RS-DDH+SOC run on orthorhombic Pb2HfSnO6 in Imm2, lattice fixed to that of Pb2HfTiO6 finished: calculated smallest direct gap = 2.961 eV